Calculated properties

* Br2Cl4K2Se (space group I4/m, tetragonal): HSEsol cell volume per atom 28.1 Å³/atom
* CNRb (space group Imm2, orthorhombic): r2SCAN+rVV10 theoretical minimum vertical gap between the valence and conduction bands 6.13 eV